| Crystal | Space group | Case | Theory | Electron affinity [eV] |
|---|---|---|---|---|
| (100)-oriented SbGa2P2As surface | Imm2 | 3.9 Å thin film | PBEsol | 4.88 |